Computed values

According to r2SCAN+rVV10, v<sub>Pb</sub> (q = 0) (site 1 of 4) in Pb<sub>4</sub>S<sub>3</sub>Te (Pm) (calculated in a cell of 32 atoms) has an average outward displacement of the defect's nearest neighbors of 0.014 angstrom and a largest displacement of a host atom of 0.259 angstrom. According to MACE-MPA-0 (machine-learned potential), Sb<sub>4</sub>SiS<sub>8</sub> (F-43m) has an atomic volume of 26.6 Å³ per atom. At the OFR2 level, Ba<sub>2</sub>BiSbO<sub>6</sub> (C2/m) (remark: doubtful: it includes the strain energy of another functional's geometry) shows a mixing enthalpy with respect to P-1 BaBiO<sub>3</sub> and P-1 BaSbO<sub>3</sub> of -119.9 meV/atom. At the HSE12 level, Al<sub>Zn</sub> (q = 0) (site 2 of 3) in Ba<sub>2</sub>Zn<sub>4</sub>AlSn<sub>3</sub> (P-4m2) (calculated in a cell of 30 atoms) shows a density of states within about 0.4 eV of the Fermi energy of 0.222 states/eV per atom. According to PBEsol, Ir6Zn5Ge (Cmmm) has a density of states within about 0.4 eV of the Fermi energy of 0.503 states/eV per atom, a polycrystalline shear modulus in the Voigt-Reuss-Hill approximation of 98.66 GPa, a VRH-averaged elastic modulus E of 260.5 GPa, a ν<sub>H</sub> of 0.320, a longitudinal wave velocity of the polycrystalline aggregate of 4.828 km s⁻¹ and a S-wave velocity of the polycrystalline material of 2.484 km s⁻¹. According to r2SCAN, NbMo2 (Fd-3m) has a density of states within about 0.4 eV of the Fermi energy of 1.011 states/eV per atom. At the PBEsol level, ZrPdIn5 (P4/mmm) shows a formation enthalpy of -0.30 eV/atom. At the r2SCAN level, NbMoAl<sub>6</sub>(010) (C2/m) (7.7 Å slab) shows an average nearest-neighbor distance ⟨d<sub>NN</sub>⟩ of 2.639 angstrom, an extent of the slab's atomic coordinates along the surface normal of 5.840 angstrom and a smallest interatomic separation of 2.533 angstrom. At the r2SCAN level, a neutral N vacancy (site 1 of 4) in In5AlN4As2 (P3m1) (36-atom cell, from the pure elements) shows an energy of formation of 0.93 eV. At the LAK level, Na<sub>2</sub>Sb<sub>2</sub>Se<sub>3</sub>S (Pm) (remark: doubtful: it includes the strain energy of another functional's geometry) shows a formation enthalpy of -0.67 eV/atom. According to r2SCAN, a vanadium atom occupying a Ti lattice site (6-fold site) in Ti<sub>2</sub>Ni (Fd-3m) (on 1 of 16 sublattice sites) has a unit-cell parameter a of 11.20 angstrom, a mean dopant-site bond length (CN = 6) of 2.422 angstrom and a volume change per atom of -1.245 %. According to HISS, Sc<sub>4</sub>ZrN<sub>4</sub>(100) (I4/m) (10.7 Å slab) (remark: doubtful: it includes the strain energy of another functional's geometry) has a surface energy of 2.07 J m-2. At the PBEsol+DMFT level, a (10-10) film of Rb<sub>2</sub>LiCrI<sub>6</sub> (ca. 14 Å thick, in the ordered crystal's own setting, outermost I sites occupied by Cl) shows a calculated electronic band gap of 1.47 eV. According to optPBE-vdW, a neutral C interstitial in Ca2Zn3GaGe4 (P-4m2) (30-atom cell) has a density of states within about 0.4 eV of the Fermi energy of 0.245 states/eV per atom. At the PET-MAD-S 1.6 (machine-learned potential) level, Na<sub>3</sub>CuHg<sub>2</sub>Ge<sub>2</sub>S<sub>8</sub> (C2) shows a K<sub>0</sub> of 46 GPa. At the PBEsol level, the (11-20) surface of RuPtAl4 (R-3m) (8.3 Å film) shows a surface energy of 1.48 J m-2.